Calculated properties

crystal	symmetry	system	method	remark	result
low quartz (silicon(IV) oxide)	-	interstitial oxygen (O_i), charge +1, spin 1/2, about C1 symmetry, nucleus: Si with 4 O at 1.57 to 1.78 Å, 1.78 Å from the atom with the most spin	DD-PBE0 on HSE06 geometries	-	Voronoi spin population of the atom -0.002 electrons
diamond cubic Si	Fd-3m	Sn on Si's site next to interstitial F, charge 0, spin 1/2, about Cs symmetry, nucleus: Sn with 1 F at 2.20 Å and 3 Si at 2.51 Å, part of the defect and with the most spin	DD-PBE0 on HSE06 geometries	this charge is never the stable one; probably depends on the cell's size	Voronoi spin population of the atom 0.144 electrons
hafnium(IV) oxide	Pca21, orthorhombic	interstitial oxygen (O_i), charge -1, spin 1/2, about C1 symmetry, nucleus: Hf with 8 O at 2.06 to 2.49 Å, 2.1 Å from the atom with the most spin	PBEsol on HSE06 geometries	this charge is never the stable one; the electron may be partly the host's own	Voronoi spin population of the atom -0.008 electrons
4H-carborundum	-	complex formed by an oxygen-on-carbon substitution and an oxygen-on-carbon substitution (OC–OC), 4H polytype, charge -1, spin 1/2, on the hexagonal site of C and the hexagonal site of C, about C1 symmetry, nucleus: Si with 1 O at 1.67 Å, 2 C at 1.87 to 1.88 Å and 1 Si at 2.35 Å, 2.92 Å from the atom with the most spin	HSE	-	Voronoi spin population of the atom 0.054 electrons; s-orbital spin population in the atom's PAW sphere 0.004 electrons; integrated p spin density inside the atomic PAW sphere 0.014 electrons; d-orbital spin population in the atom's PAW sphere 0.004 electrons
β-trisilicon tetranitride	-	complex formed by antisite silicon on the nitrogen sublattice and the hydrogen interstitial (Si_N–H_i), charge -1, spin 1/2, on the N site with 3 Si at a mean 1.74 Å, about C1 symmetry, nucleus: Si with 4 N at 1.70 to 1.74 Å, 4.05 Å from the atom with the most spin	r²SCAN on HSE06 geometries	this charge is never the stable one	Voronoi spin population of the atom 0.006 electrons
zinc-blende SiGe	F-43m	vacancy of Si, an ordered alloy, charge +1, spin 1/2, about C3v symmetry, nucleus: Si with 4 Ge at 2.40 to 2.41 Å, 6.11 Å from the atom with the most spin, mean of 3 alike	DD-PBE0 on HSE06 geometries	sensitive to the k-mesh	Voronoi spin population of the atom 0.018 electrons